Calculated properties

## sapphire (Al2O3), Ge–vacancy complex (Ge_{Al}–V_{Al}), charge 0, spin 1, about C1 symmetry, nucleus: Al with 6 O at 1.82 to 2.00 Å, 1.93 Å from the atom with the most spin
HSE results
remark: the ground state is unsure; the isotropic part lacks core polarization
isotropic ²⁷Al hyperfine coupling a: -11.9 MHz
axial ²⁷Al hyperfine coupling b (A∥ = a + 2b): 0.64 MHz

## low-density a-InGaZnO4 (ρ = 5.24 g/cm³), O atom (bonded to 2 Ga and 1 Zn; 3.70 Å from the defect) at interstitial H (charge -1; as a hydroxyl; nearest metals Zn at 2.6 Å, In at 2.7 Å, In at 2.7 Å, Ga at 3.0 Å and Ga at 3.3 Å)
HSE06 on r2SCAN geometries results
remark: such values missed their lab check; a learned potential made the glass; metals trap two of the electrons, and in HSE06 such forms are almost never as stable as charge +1; includes a lasting rearrangement of the glass
quadrupole coupling C_Q of ¹⁷O: 5.94 MHz